crystal & space group & method & density [g/cm³] & energy above competing phases [meV/atom] \\
\hline
Rb₂NaCeI₆ & Fm3̄m & r2SCAN+U & 3.80 & 58 \\